DFT results

Compound, Case, Method, Remark, Lower limit of log10 of the uptake rate on Ru(0001) over that on SiOCH (350 °C), Upper limit of log10 of the uptake rate on Ru(0001) over that on SiOCH (350 °C)
"bare Ru(0001) versus methylated amorphous SiO2 (a model of SiOCH), with 2.8 Si-CH3 and 1.4 OH per nm²", "initial uptake of tricarbonyl(trimethylenemethane)ruthenium after the inhibitor pentanenitrile (100 Pa; a layer with a one-molecule gap in each cell wherever it stays), precursor at 10 Pa", transition-state theory on optB88-vdW//r²SCAN+rVV10 (no better than guessing on published processes), "r2SCAN+rVV10 missed its lab check on sticking probabilities; first steps on ideal surfaces, not a film's selectivity; one patch of a glass that a learned potential made; the limits are for a further step that takes 1 s or no time; the slab may have a lower form; this approach missed its lab check on selectivity; uptake on Ru(0001) may be too high; uptake on SiOCH may be too low", 7.0, 10.5